First-principles data

[HSE06 ΔSCF] Si3N4/Al0.25Ga0.75N (polar faces), N atom (bonded to 1 H at 1.05 Å, 1 N at 1.52 Å and 2 Si at 1.92 to 1.96 Å; 1.5 Å from the defect's centre; 2.2 Å into the amorphous Si3N4 from the interface at the metal face (0001) of Al0.25Ga0.75N) at an N dangling bond (backed by two Si and one Ga) (charge +1; 1.4 Å into the amorphous Si3N4 from the interface at the metal face (0001) of Al0.25Ga0.75N) in a stack (remark: atoms' shifts narrowly missed their lab check; one small model of the interface; includes this model's interface dipole): EB(N 1s) − ⟨EB⟩(N 1s inside defect-free Al0.25Ga0.75N) = 3.74 eV
[PBEsol ΔSCF on r2SCAN+rVV10 geometries] bare monoclinic-phase ZrO2 (-111) substrate, N atom (bonded to 2 C and Si, and to Zr of the surface; one of 2 alike) of intact adsorbed SiH(NMe2)3, adsorption density 0.75 nm⁻² (remark: not checked against measurements): N 1s binding energy shift with respect to N bound to 2 C and one Si in gaseous tris(dimethylamino)silane = -0.80 eV
[r2SCAN ΔSCF on r2SCAN+rVV10 geometries] bare Cu(111), N atom (bonded to H and 2 C, and to Cu of the surface) of intact adsorbed HNEt2, coverage 1.14 per nm² (remark: not checked against measurements): core-level N 1s binding-energy shift (relative to N bonded to H and 2 C in gaseous HNEt2, after adding the adsorbate-free surface's work function) = -0.05 eV, initial-state part of the N 1s shift (relative to N bonded to H and 2 C in gaseous HNEt2, after adding the adsorbate-free surface's work function) = 2.66 eV, final-state (screening) part of the N 1s shift (relative to N bonded to H and 2 C in gaseous HNEt2, after adding the adsorbate-free surface's work function) = -2.71 eV
[r2SCAN ΔSCF on r2SCAN+rVV10 geometries] Ge(100)-(2×1):H,OH with one of each on every dimer and all OH along the same edge of the row, N atom (in F2N; bonded to 2 F, and to Ge of the surface) of reacted NF3 (split into F2N (on Ge) and F (on Ge)), adsorption density 0.78 nm⁻² (remark: not checked against measurements; other products may be lower; less sure, as electrons probably drifted into a level that the hole pulls down): shift in N 1s core ionisation energy relative to nitrogen attached to 3 F in NF3 gas = -7.36 eV, core-hole screening part of the N 1s CLS relative to N coordinated to 3 F in an isolated NF3 molecule = -3.84 eV
[PBEsol ΔSCF on r2SCAN geometries] hexagonal BN, V_N-C_B associate, at the measured lattice, charge -2, atom: N with 2 B at 1.44 to 1.49 Å and 1 C at 1.85 Å, 1.3 Å from the defect (remark: such values missed their lab check): N 1s XPS chemical shift relative to the defect-free host = -1.89 eV
[PBEsol ΔSCF on r2SCAN+rVV10 geometries] (111)-oriented bixbyite In2O3 with a bare surface, N atom (bonded to 2 C and Hf) of intact adsorbed HfCp(NMe2)3, adsorption density 0.56 nm⁻² (remark: not checked against measurements; at best metastable, as a reacted form is lower): N 1s CLS referenced to N bonded to 2 C and Hf in free CpHf(NMe2)3, average of 3 like atoms = -0.08 eV
[HSE06 ΔSCF] SiO2 with an underlying Si3N4 layer, N atom (bonded to 3 Si at 1.71 to 1.76 Å; 6.6 Å from the defect's centre; 2.9 Å into the amorphous Si3N4 from the interface) at interstitial O (charge -2; 0.8 Å into the amorphous SiO2 from the interface) in a stack (remark: atoms' shifts narrowly missed their lab check; one small model of the interface; atoms move off their sites; not converged with the cell's size): change in the same atom's N 1s binding energy on introducing the defect = -0.75 eV
[PBEsol ΔSCF on HSE06 geometries] SiO2 on the polar faces of GaN, N atom (bonded to 4 Ga at 1.91 to 1.99 Å; 2.1 Å from the defect's centre; 1.5 Å into the GaN from the interface at the Ga face (0001) of GaN) at a Ga dangling bond (backed by three N) with added O (charge -1; 0.2 Å into the GaN from the interface at the Ga face (0001) of GaN) in a stack (remark: atoms' shifts narrowly missed their lab check; one small model of the interface): EB(N 1s) − ⟨EB⟩(N 1s inside defect-free GaN) = -0.71 eV, initial-state contribution to the N 1s core-level shift relative to the mean line position inside defect-free GaN = -0.79 eV, contribution of final-state effects to the nitrogen 1s XPS peak shift from the mean position inside the GaN without the defect = 0.08 eV
[HSE06 ΔSCF] Si3N4 on Si(001), N atom (bonded to 1 H at 1.01 Å and 2 Si at 1.72 to 1.74 Å; bonded to the added H; 4.5 Å into the amorphous Si3N4 from the interface) at interstitial H (charge +1; 4.2 Å into the amorphous Si3N4 from the interface) in a stack (remark: atoms' shifts narrowly missed their lab check; one small model of the interface): EB − ⟨EB⟩ for N 1s (average taken inside the amorphous Si3N4 without the defect) = 0.72 eV
[r2SCAN ΔSCF on r2SCAN+rVV10 geometries] (101)-oriented α-cristobalite SiO2 with a single-silanol surface concentration of 4.9 × 10¹⁴ cm⁻², N atom (in C4H11N2Sb; bonded to 2 C and Sb) of the adsorbed product of the step O-Sb(NMe2)2* + H → O-Sb(NMe2)(NMeCH2)* + H2 (earlier: Sb(NMe2)3 binds at O-H and loses NMe2 as HNMe2), adsorption density 0.61 nm⁻² (remark: not checked against measurements; the product may have lower forms; less sure, as electrons probably drifted into a level that the hole pulls down): core-level N 1s binding-energy shift (relative to N bonded to 2 C and Sb in gaseous Sb(NMe2)3) = 1.23 eV, final-state (screening) part of the N 1s shift (relative to N bonded to 2 C and Sb in gaseous Sb(NMe2)3) = -0.71 eV
[r2SCAN ΔSCF on r2SCAN+rVV10 geometries] clean Ir(111) surface, N atom (bonded to 2 C and Hf) of intact adsorbed HfCp(NMe2)3, adsorption density 0.98 nm⁻² (remark: not checked against measurements; partly dissociated, with a bond stretched by over 18%; the hole is probably overscreened in this small cell; a charge-transfer final state, so the main line may lie higher): core-level N 1s binding-energy shift (relative to N bonded to 2 C and Hf in gaseous HfCp(NMe2)3, a mean over 3 such atoms, after adding the adsorbate-free surface's work function) = 0.27 eV, final-state (screening) part of the N 1s shift (relative to N bonded to 2 C and Hf in gaseous HfCp(NMe2)3, a mean over 3 such atoms, after adding the adsorbate-free surface's work function) = -1.57 eV
[RPBE ΔSCF on r2SCAN+rVV10 geometries] Mo(110) slab with a p(2×1) array of O adatoms in threefold-coordinated hollows (½ monolayer), N atom (in C2H6N; bonded to 2 C, and to 2 Mo of the surface) of reacted HfCp(NMe2)3 (split into C9H17HfN2 (on Mo and O) and C2H6N (on Mo)), adsorption density 0.89 nm⁻² (remark: not checked against measurements; other products may be lower): core-level N 1s binding-energy shift (relative to N bonded to 2 C and Hf in gaseous HfCp(NMe2)3, a mean over 3 such atoms, after adding the adsorbate-free surface's work function) = 0.48 eV
[PBEsol ΔSCF on r2SCAN+rVV10 geometries] clean Rh(111) surface, N atom (in CH3N; bonded to C, and to 3 Rh of the surface) of the adsorbed product of the step NMe2* → NMe* + CH3* (earlier: NMe2 is adsorbed alone), adsorption density 1.01 nm⁻² (remark: not checked against measurements; the product may have lower forms): core-level N 1s binding-energy shift (relative to N bonded to H and 2 C in gaseous HNMe2, after adding the adsorbate-free surface's work function) = -1.36 eV
[HSE06 ΔSCF on r2SCAN+rVV10 geometries] InP(110) (clean surface), N atom (in C2H6N; bonded to 2 C, and to In of the surface) of the adsorbed product of the step Ti(NMe2)4 → Ti(NMe2)3* + NMe2*, adsorption density 0.68 nm⁻² (remark: not checked against measurements; the product may have lower forms): ΔBE(N 1s) vs. N bonded to 2 C and Ti in Ti(NMe2)4(g) = -1.12 eV
[HSE06 ΔSCF] Si3N4/GaN (polar faces), N atom (bonded to 1 H at 1.01 Å and 3 Ga at 1.95 to 1.97 Å; bonded to the added H; 6.2 Å into the GaN from the interface at the N face (000-1) of GaN) at interstitial H (charge +1; 5.2 Å into the GaN from the interface at the N face (000-1) of GaN) in a stack (remark: atoms' shifts narrowly missed their lab check; one small model of the interface): EB(N 1s) − ⟨EB⟩(N 1s inside defect-free GaN) = 1.37 eV
[r2SCAN ΔSCF] beta-Si3N4, point defect Pt_Si, charge -2, atom: N with 2 Si at 1.67 to 1.69 Å and 1 Pt at 2.01 Å, 2.0 Å from the defect (remark: such values missed their lab check; the ground state's spin is unsure): N 1s BE shift referenced to the same crystallographic site in the pristine host = -1.74 eV, N 1s BE shift referenced to the mean over N sites in the pristine host = -2.05 eV, initial-state N 1s binding-energy shift with respect to the corresponding site in the pristine crystal = -1.09 eV, final-state contribution to the N 1s core-level shift relative to the same site in the perfect crystal = -0.65 eV
[HSE06 ΔSCF on r2SCAN geometries] beta-Ga2O3 in C2/m, no. 12, S_O-N_O associate, charge +3, on the O site with 3 Ga at 1.84 to 1.94 Å, atom: N with 1 S at 1.62 Å and 3 Ga at 1.95 to 2.26 Å, part of the defect (remark: such values missed their lab check): ΔEB(N 1s) relative to N_O (q = -1) = 3.50 eV
[PBEsol ΔSCF on r2SCAN+rVV10 geometries] a-Al2O3 with OH coverage of 7.2 nm⁻², N atom (bonded to C and Mo; accepting an H bond from O; one of 2 alike) of intact adsorbed Mo(NtBu)2(NMe2)2, adsorption density 0.45 nm⁻² (remark: not checked against measurements; one small patch, and a learned potential made the glass; the surface is metastable, as it has a lower form; at best metastable, as a reacted form is lower; a bond of the surface opens): core-level N 1s binding-energy shift (relative to N bonded to C and Mo in gaseous Mo(NtBu)2(NMe2)2) = 0.73 eV
[r2SCAN ΔSCF on HSE06 geometries] Al0.25Ga0.75N grown pseudomorphically on GaN(0001), N atom (bonded to 1 Al at 1.90 Å and 3 Ga at 1.95 to 2.00 Å; 3.1 Å from the defect's centre; 1.6 Å into the Al0.25Ga0.75N from the interface at the N face (000-1) of GaN) at an N vacancy (charge 0; spin moment 1 μB; 1.6 Å into the Al0.25Ga0.75N from the interface at the N face (000-1) of GaN) in a stack (remark: atoms' shifts narrowly missed their lab check; one small model of the interface; the alloy is an ordered stand-in; the mean of any spin-split line; includes this model's interface dipole): EB(N 1s) − ⟨EB⟩(N 1s inside defect-free GaN) = -0.14 eV
[PBEsol ΔSCF on r2SCAN+rVV10 geometries] clean Si-Co-Si trilayer-terminated CoSi2(111), N atom (bonded to 2 C and Hf, and to Si of the surface; one of 3 alike) of intact adsorbed HfCp(NMe2)3, adsorption density 0.91 nm⁻² (remark: not checked against measurements; partly dissociated, with a bond stretched by over 18%): core-level N 1s binding-energy shift (relative to N bonded to 2 C and Hf in gaseous HfCp(NMe2)3, a mean over 3 such atoms, after adding the adsorbate-free surface's work function) = 1.23 eV
[PBEsol ΔSCF on r2SCAN+rVV10 geometries] clean Al(111) surface, N atom (bonded to 2 C and Sn; one of 2 alike) of intact adsorbed Sn(NMe2)4, adsorption density 0.91 nm⁻² (remark: not checked against measurements; partly dissociated, with a bond stretched by over 18%; at best metastable, as a reacted form is lower; a charge-transfer final state, so the main line may lie higher): Fermi-referenced nitrogen 1s binding energy plus the adsorbate-free surface's work function, minus the 1s binding energy of nitrogen bonded to 2 C and Sn in gaseous Sn(NMe2)4 = -1.62 eV
[PBEsol ΔSCF on r2SCAN+rVV10 geometries] clean W(110) surface, N atom (bonded to 2 C and Ta; one of 2 alike) of intact adsorbed Ta(NMe2)5, adsorption density 0.88 nm⁻² (remark: not checked against measurements; partly dissociated, with a bond stretched by over 18%; at best metastable, as a reacted form is lower; the hole is probably overscreened in this small cell; a charge-transfer final state, so the main line may lie higher): core-level N 1s binding-energy shift (relative to N bonded to 2 C and Ta in gaseous Ta(NMe2)5, a mean over 5 such atoms, after adding the adsorbate-free surface's work function) = 0.06 eV
[r2SCAN ΔSCF on r2SCAN+rVV10 geometries] bare monoclinic HfO2(-111), N atom (in C6H4N3; bonded to N and C) of reacted benzotriazole (split into C6H4N3 (on Hf) and H (on O)), coverage 0.76 per nm² (remark: not checked against measurements; other products may be lower): core-level N 1s binding-energy shift (relative to N bonded to N and C in gaseous benzotriazole) = -1.00 eV, initial-state part of the N 1s shift (relative to N bonded to N and C in gaseous benzotriazole) = 0.43 eV, final-state (screening) part of the N 1s shift (relative to N bonded to N and C in gaseous benzotriazole) = -1.43 eV
[HSE06 ΔSCF on r2SCAN geometries] wurtzite AlN in P63mc, B on Al's site next to Y on Al's site, charge 0, atom: N with 1 B at 1.47 Å, 2 Al at 1.89 Å and 1 Y at 2.21 Å, 1.5 Å from the defect (remark: such values missed their lab check): N 1s XPS chemical shift relative to the defect-free host = 0.09 eV
[r2SCAN ΔSCF on r2SCAN+rVV10 geometries] bare Si0.5Ge0.5(100), with buckled dimers (p(2×2)), N atom (in FN; bonded to F, and to Si and Ge of the surface) of reacted NF3 (split into FN (on Ge and Si), F (on Si) and F (on Ge)), coverage 0.82 per nm² (remark: not checked against measurements; one random arrangement of the alloy; other products may be lower; less sure, as electrons probably drifted into a level that the hole pulls down): shift in N 1s core ionisation energy relative to nitrogen attached to 3 F in NF3 gas = -10.47 eV, core-hole screening part of the N 1s CLS relative to N coordinated to 3 F in an isolated NF3 molecule = -4.40 eV
[HSE06 ΔSCF on r2SCAN geometries] wurtzite GaN in P63mc, Ca on Ga's site next to interstitial Be, charge +1, atom: N with 1 Be at 1.59 Å, 3 Ga at 1.98 Å and 1 Ca at 2.29 Å, 1.6 Å from the defect (remark: such values missed their lab check): N 1s XPS chemical shift relative to the defect-free host = 0.50 eV
[PBEsol ΔSCF on r2SCAN+rVV10 geometries] bare NiSi(010), in the setting Pnma, whose b is the shortest axis, N atom (bonded to 2 C and Zr, and to Si of the surface; one of 2 alike) of intact adsorbed Zr(NEtMe)4, coverage 0.44 per nm² (remark: not checked against measurements; the thin slab distorts; the surface is metastable, as it has a lower form; partly dissociated, with a bond stretched by over 18%): core-level N 1s binding-energy shift (relative to N bonded to 2 C and Zr in gaseous Zr(NEtMe)4, after adding the adsorbate-free surface's work function) = 0.94 eV
[PBEsol ΔSCF on r2SCAN+rVV10 geometries] hydroxylated wurtzite ZnO(0001), with 5.6 bridging OH per nm², N atom (in H3N2; bonded to H and N, and to 2 Zn of the surface) of the adsorbed product of the step OH* + N2H4 → NHNH2* + H2O, coverage 0.92 per nm² (remark: not checked against measurements; the slab has an unscreened polarization field; the product may have lower forms): N 1s BE shift (reference: N attached to N and 2 H in N2H4 vapor) = -3.73 eV
[r2SCAN ΔSCF] 4H-SiC in P6_3mc, no. 186, Si_C-N_C associate, 4H polytype, charge -1, on the C site with 4 Si at 1.89 Å and the C site with 4 Si at 1.88 to 1.90 Å, atom: N with 4 Si at 1.78 to 2.14 Å, part of the defect (remark: such values missed their lab check): ΔEB(N 1s) relative to N_C (q = +1) = -2.35 eV, initial-state component of the N 1s XPS chemical shift, referenced to nitrogen substituting for carbon in the +1 charge state = -2.10 eV, final-state contribution to the N 1s core-level shift relative to N on the C site in charge state +1 = -0.25 eV
[PBEsol ΔSCF on r2SCAN+rVV10 geometries] unpassivated silicon (100) in the p(2×2) tilted-dimer structure, N atom (in C8H24N4Ta; bonded to 2 C and Ta; one of 3 alike) of reacted Ta(NMe2)5 (split into C6H18N3Ta (on Si) and 2 × C2H6N (on Si)), adsorption density 0.85 nm⁻² (remark: not checked against measurements; other products may be lower): N 1s BE shift, ref. N bonded to 2 C and Ta in gaseous Ta(NMe2)5, averaged over 5 such atoms = 1.33 eV
[r2SCAN ΔSCF] cubic Y2O3 in Ia-3, F on O's site next to N on O's site, charge 0, atom: N with 4 Y at 2.20 to 2.27 Å, part of the defect (remark: such values missed their lab check): ΔEB(N 1s) relative to N_O (q = -1) = 0.40 eV, initial-state component of the N 1s XPS chemical shift, referenced to nitrogen substituting for oxygen in the -1 charge state = 0.39 eV, final-state contribution to the N 1s core-level shift relative to N on the O site in charge state -1 = 0.01 eV
[PBEsol ΔSCF on r2SCAN geometries] zinc-blende GaAs, S_As-N_As associate, charge +1, atom: N with 4 Ga at 2.03 to 2.10 Å, part of the defect (remark: such values missed their lab check; one k-point can split like atoms by about 0.3 eV): ΔEB(N 1s) relative to N_As (q = 0) = 0.27 eV